First-principles data

Compound & Case & Functional & Remark & Result \\
\hline
bixbyite In2O3(111) fluorinated to 10.1 F nm⁻² & etch step *InF3 + HF(g) → *InF3-F + H (on 1 O) (HF splitting its H-F bond), at a site with one In that starts bonded to O at 2.09, O at 2.17, O at 2.29, F at 2.11, F at 2.16 and F at 2.24 Å, 1.78 nm² cell & RPBE//r2SCAN+rVV10 & not checked against measurements; a barrierless path may exist; a higher saddle may lie on the way; a lower path may exist; a surface atom is also pulled from its site; the surface has many forms, and lower ones may exist & E_a (from the adsorbed state) 0.94 eV; transition-state energy relative to the separated reactants 0.55 eV; reverse activation energy 0.52 eV \\
Si0.5Ge0.5(100)(2×1) with one H per dimer atom & etch step (*Ge)2(*SiH)GeH + I(g) → (*Ge)2(*SiH)Ge• + HI(g) (I• taking H), 1.22 nm² cell & RPBE//r2SCAN+rVV10 & r2SCAN+rVV10 missed its lab check on barriers; a barrierless path may exist; a lower path may exist; no saddle was found; one random arrangement of the alloy; semilocal DFT tends to lower or remove radicals' barriers & E_a from the adsorbed state 0.07 eV \\
Si(100)-(2×1) surface with every surface dimer terminated by one F per atom & etch step (*Si)2(*SiF)GeF → the surface without it + GeF2(g) (GeF2 leaving, with its neighbour's F; Ge in place of the reacting Si atom), 1.18 nm² cell & rev-vdW-DF2//r2SCAN+rVV10 & r2SCAN+rVV10 missed its lab check on barriers; for the first to leave a perfect terrace; the products lie above the transition state; the saddle covers only part of the step & activation energy 1.76 eV \\
sixfold-coordinated site on the α-AlF3 (01-12) surface & ligand transfer F* + B(CH3)3 → CH3* + BF(CH3)2, which hands CH3 to a top Al atom (originally bonded to 6 F), 1.92 nm² cell & rev-vdW-DF2//r2SCAN+rVV10 & r2SCAN+rVV10 missed its lab check on barriers; a higher saddle may lie on the way; the saddle may be that of another motion & E_a from the adsorbed state 0.84 eV; transition-state energy relative to the separated reactants 0.30 eV; backward barrier from the adsorbed product state 0.96 eV \\
Ge(100)-(2×1), with one SH and one H on each dimer, and every SH on the same side of the row & etch step (*Ge)2(*GeH)Ge(SH) + HF(g) → (*Ge)(*GeH)GeF(SH) + *GeH (HF breaking the Ge-Ge back bond), at a site where one Ge atom starts bonded to S at 2.26, Ge at 2.45, Ge at 2.46, Ge at 2.50 Å, 1.28 nm² cell & rev-vdW-DF2//r2SCAN+rVV10 & r2SCAN+rVV10 missed its lab check on barriers; a lower path may exist & E_a from the adsorbed state 1.80 eV; transition-state energy relative to the separated reactants 1.35 eV; reverse activation energy 0.92 eV \\
low-cristobalite SiO2(101) with 4.9 single silanol groups per square nanometre & reaction O-H* + Co(acac)2 → O-Co(acac)* + Hacac (first ligand exchange), 1.63 nm² cell & rev-vdW-DF2//r2SCAN+rVV10 & r2SCAN+rVV10 missed its lab check on barriers & E_a from the adsorbed state 0.40 eV; backward barrier from the adsorbed products 0.01 eV; energetic span δE, max(E_j − E_i) with state j after state i, desorption included 1.29 eV \\
hydroxylated monoclinic ZrO2(-111) with 4.5 bridging OH/nm² & reaction O-H* + TaCl5 → O-TaCl4* + HCl (first ligand exchange), 1.33 nm² cell & RPBE//r2SCAN+rVV10 & r2SCAN+rVV10 missed its lab check on barriers; a more strongly bound state lies off this path; the saddle covers only part of the step & E_a from the adsorbed state 0.72 eV \\
bare rutile-phase TiO2(110) slab & ligand transfer O* + COF2 → O-COF* + F*, which hands F to a top Ti atom (originally bonded to 5 O), 1.15 nm² cell & HSE06-D3(BJ)//r2SCAN+rVV10 & not checked against measurements; sensitive to the slab's thickness & E_a from the adsorbed state 1.00 eV; transition-state energy relative to the separated reactants -0.22 eV; reverse activation energy 2.15 eV \\
Al2O3(1-102) (α phase, clean surface) & etch step (*F)2(*O)(*OH)2AlF → the surface without it + AlF3(g) (AlF3 leaving; once the site has reacted with 3 HF), 1.22 nm² cell & HSE06-D3(BJ)//r2SCAN+rVV10 & not checked against measurements; it's only for a move to another site; the saddle may be that of another motion & activation energy 1.88 eV; reverse barrier from an intermediate 2.20 eV \\
a-Si3N4 with 4.3 NH2/nm² and 4.3 NH/nm² & etch step (*N)3Si(NH2) + HCl(g) → (*N)3SiCl + NH3(g) (HCl replacing NH2), at the Si that starts bonded to N at 1.72, N at 1.75, N at 1.77 and N at 1.77 Å, whose 1.72 Å bond breaks, 1.16 nm² cell & HSE06-D3(BJ)//r2SCAN+rVV10 & r2SCAN+rVV10 missed its lab check on barriers; a higher saddle may lie on the way; its edge-sharing tetrahedra may be unusually reactive; one patch of a glass that a learned potential made; one site of one small amorphous model; the saddle covers only a later part of the step; the surface is metastable, as it has a lower form & E_a (from the adsorbed state) 1.87 eV; transition-state energy relative to the separated reactants 0.48 eV \\
clean (110) surface of GaSb & reaction Mg (adatom) + Ga (top layer) → Mg (top layer) + Ga (adatom) (an adatom's exchange into the top layer), 1.58 nm² cell & rev-vdW-DF2//r2SCAN+rVV10 & not checked against measurements & activation barrier, largest rise from a minimum to a saddle 0.68 eV; back-reaction barrier (largest minimum-to-saddle climb) 0.54 eV \\
bare InP(110) & reaction H2O → OH* + H* (dissociative adsorption), 1.47 nm² cell & r2SCAN+rVV10 & this method missed its lab check on barriers & E_a from the adsorbed state 1.41 eV; transition-state energy relative to the separated reactants 0.42 eV; reverse barrier from an intermediate 0.17 eV \\
AlN(10-10) with each topmost Al capped by one NH2 and each topmost N by one H & etch step *Al + *NH2 + HCl(g) + H2O(g) → *Al-Cl + H2O(g) + NH3(g) (HCl turning NH2 into NH3, with H2O as the proton's relay), 0.93 nm² cell & rev-vdW-DF2//r2SCAN+rVV10 & not checked against measurements; a higher saddle may lie on the way; the saddle covers only a later part of the step & activation energy barrier with the start of the path taken as zero 1.27 eV; transition-state energy relative to the separated reactants -0.93 eV; maximum energy increase from any state to any later state along the reaction path, counting desorption 1.32 eV \\
bare GaSb(110) & etch step (*Sb)2(*SbBr)GaBr → the surface without it + GaBr(g) (GaBr leaving; once the site has reacted with 1 Br2), 1.58 nm² cell & RPBE//r2SCAN+rVV10 & not checked against measurements; it's only for a move to another site; the saddle may be that of another motion & activation energy 1.33 eV; backward barrier from the adsorbed product state 0.89 eV; highest overall barrier between any state and a later state, with the desorption step counted 1.33 eV \\
otherwise uncovered (110) surface of GaAs & reaction H* + H* → H2(g) (recombinative desorption) at two bonded surface atoms (Ga-H and Bi-H), 1.35 nm² cell & r2SCAN+rVV10 & this method missed its lab check on barriers & activation energy 0.68 eV; backward barrier from the adsorbed products 1.21 eV \\
vitreous SnO2 & reaction Sn-O + H2O → Sn-OH + H-O of one molecule with one Sn-O bond, at one 2.05 Å bond picked as typical, with the attacked Sn bonded to 6 O, and the leaving O to 3 Sn at angles of 102° and 130° to the bond & rev-vdW-DF2 on r2SCAN+rVV10 geometries & barely checked against measurements; a learned potential made the glass; other bonds change too; probably about 0.2 eV too low, to judge by coupled cluster on molecules; the search is unsure in glasses with a metal; includes the molecule's move from another atom, where it may react more easily; the attacked bond doesn't fully break & E_act with respect to the molecule's most favorable state next to the bond 0.13 eV \\
vitreous GeSe2 & reaction Se-Se + CH3OH → Se-OCH3 + H-Se of one molecule with one Se-Se bond, at one 2.35 Å bond picked as typical, with the attacked Se bonded to 1 Se and 1 Ge, and the leaving Se to 1 Se and 1 Ge at an angle of 97° to the bond & rev-vdW-DF2 on r2SCAN+rVV10 geometries & barely checked against measurements; a learned potential made the glass; probably about 0.2 eV too low, to judge by coupled cluster on molecules & E_act with respect to the molecule's most favorable state next to the bond 2.37 eV \\
InF3(01-12) & ligand transfer F* + AlCl(CH3)2 → CH3* + AlFCl(CH3), which hands CH3 to a top In atom (originally bonded to 6 F; already with 1 CH3 in place of as many F), 1.17 nm² cell & rev-vdW-DF2//r2SCAN+rVV10 & r2SCAN+rVV10 missed its lab check on barriers; a higher saddle may lie on the way; a lower path may exist; the barrier may be largely the molecule's release from another site & E_a from the adsorbed state 2.53 eV; transition-state energy relative to the separated reactants 0.39 eV \\
(100) face of MgO with no preadsorbed species & etch step COF2(g) → COF (on 1 Mg and 1 O) + F (on 2 Mg), with the surface's Mg-O parted (COF2 breaking its C-F bond), 1.41 nm² cell & rev-vdW-DF2//r2SCAN+rVV10 & not checked against measurements; a lower path may exist; the path starts from an adduct; the saddle covers only a later part of the step; the saddle may be that of another motion & activation energy barrier with the start of the path taken as zero 0.63 eV; transition-state energy relative to the separated reactants -0.64 eV \\
Pd(111) with a terrace Br density of 1.0 per nm² & etch step *Pd + *Br → PdBr(g) (the Pd is an adatom, and takes Br from the terrace), 1.05 nm² cell & RPBE//r2SCAN+rVV10 & not checked against measurements; a higher saddle may lie on the way; its electronic state is in doubt & activation energy 0.15 eV; backward barrier from the adsorbed product state 0.12 eV \\
Ta(110) at zero adsorbate coverage & etch step CF4(g) → CF (on 3 Ta) + 3 F (each on 3 Ta) (CF4 breaking its C-F bond), 1.23 nm² cell & r2SCAN+rVV10 & not checked against measurements & E_a from the adsorbed state 0.89 eV; transition-state energy relative to the separated reactants 0.72 eV; reverse activation energy 8.39 eV; overall barrier (largest rise from any state to a later one) 0.89 eV \\
fully H-passivated 4H-SiC(000-1) surface, with one H bonded to every outermost C atom & etch step (*Si)3CH + F(g) → (*Si)3C• + HF(g) (F• taking H), 0.98 nm² cell & r2SCAN+rVV10 & this method missed its lab check on barriers; no saddle was found; on the hexagonally stacked one of this polytype's two terraces; semilocal DFT tends to lower or remove radicals' barriers; the barrier from the intact adsorbed state is unknown & transition-state energy relative to the initial state of the path 0.00 eV; highest overall barrier between any state and a later state, with the desorption step counted 0.45 eV \\
bare Ge(001)-2×1 surface & reaction Sn (second layer) + Ge (top layer) → Sn (top layer) + Ge (second layer) (direct exchange between the top two layers; the two bonded atoms swap places directly, with no adatom or vacancy to help), 2.56 nm² cell & RPBE//r2SCAN+rVV10 & not checked against measurements; a bare dimer is flat rather than buckled in some state; a structure isn't fully relaxed; its electronic state is in doubt & activation barrier, largest rise from a minimum to a saddle 1.02 eV; back-reaction barrier (largest minimum-to-saddle climb) 1.25 eV \\
F-doped silicon oxide (SiOF) with 7 at.% F (amorphous Si36F8O68 model) & reaction Si-F + H2S → Si-SH + HF of one molecule with one Si-F bond, at the bond with the lowest transition state found & PBE0-D3(BJ) on r2SCAN+rVV10 geometries & barely checked against measurements; the glass is a bond-switching model; probably about 0.2 eV too low, to judge by coupled cluster on molecules & E_act with respect to the molecule's most favorable state next to the bond 1.94 eV \\